DFT results

When C substituting for Si at the (111) twin boundary in MnP-type NiSi (substituting on the most open Si site, one solute atom per 1.14 nm²) is calculated with r2SCAN (remark: not checked against measurements; the solute relaxes over 1 Å off that site), the energy change on moving the solute from a substitutional site in bulk NiSi to the segregation site is -0.43 eV.